First-principles data

GaN (gallium(III) nitride), hydrogen–calcium defect pair (H_i–Ca_Ga), charge +1, spin 1/2, about C1 symmetry, nucleus: N with 4 Ga at 1.92 to 1.96 Å, 2.92 Å from the atom with the most spin
functional: HSE
principal component of A(¹⁴N) with the smallest absolute value: -0.21 MHz
nitrogen-14 hyperfine interaction tensor eigenvalue with the middle absolute value: -0.23 MHz
largest-magnitude principal component of the nitrogen-14 hyperfine interaction: 11.0 MHz
core contribution to A_iso(¹⁴N): -3.71 MHz

h-boron nitride, silicon–carbon defect pair (Si_B–C_N), at the measured lattice, charge +1, spin 1/2, about Cs symmetry, nucleus: N with 3 B at 1.43 to 1.46 Å, 2.47 Å from the atom with the most spin, mean of 2 alike
functional: HSE
principal component of A(¹⁴N) with the smallest absolute value: 0.67 MHz
nitrogen-14 hyperfine interaction tensor eigenvalue with the middle absolute value: 1.12 MHz
largest-magnitude principal component of the nitrogen-14 hyperfine interaction: 6.51 MHz
core contribution to A_iso(¹⁴N): -1.83 MHz